Q: What does r2SCAN give for As2 Ge1 Li2 Mg1 Mn3 [P4/nmm]?
A: The energy of formation is -0.56 eV/atom.

Q: What does r2SCAN give for Ag1 Ba1 O6 Sb1 Ti1 [F4̄3m]?
A: The energy of formation is -2.23 eV/atom.

Q: What does r2SCAN give for SrY5P2S4 [P-3m1]?
A: The energy of formation is -2.21 eV/atom.

Q: What does r2SCAN+U give for Bi1 Ga1 O3 [R3c]?
A: The energy of formation is -1.74 eV/atom.

Task: estimate the r2SCAN result for wurtzite-derived zinc silicon nitride.
Answer: energy of formation -0.97 eV/atom

Task: estimate the r2SCAN+rVV10 result for In2 Li2 S3 Te1 [C2].
Answer: energy of formation -1.01 eV/atom

Task: estimate the r2SCAN result for N3 Ta2 Zn3 [R3̄m].
Answer: energy of formation -0.67 eV/atom

Task: estimate the r2SCAN+rVV10 result for Ba1 O3 Ta1 [Pm3̄m].
Answer: energy of formation -3.22 eV/atom

Task: estimate the r2SCAN result for Hf5 N8 Sc2 [Immm].
Answer: energy of formation -1.94 eV/atom

Q: What does r2SCAN+D4 give for germanium(II) sulfide [Cmcm]?
A: The energy of formation is -0.27 eV/atom.
Experimentally, GeS (orthorhombic, Pnma) has a formation enthalpy of -69 kJ/mol.

Task: estimate the OFR2 result for As1 Co1 V1 [F4̄3m].
Answer: energy of formation -0.42 eV/atom

Q: What does r2SCAN give for Ge2 O5 Sr1 [Pnma]?
A: The energy of formation is -2.20 eV/atom.